DFT results

| Formula | Case | Method | Remark | Si 2p XPS chemical shift relative to the defect-free host [eV] |
|---|---|---|---|---|
| Si | Ga<sub>Si</sub>-C<sub>Si</sub> associate, charge -1, atom: Si with 3 Si at 2.34 to 2.37 Å and 1 Ga at 2.44 Å, 2.4 Å from the defect | HSE06 ΔSCF on r²SCAN geometries | such values missed their lab check; one k-point can split like atoms by about 0.3 eV; the frozen core may make Si's shifts 10 to 20% too large | -0.70 |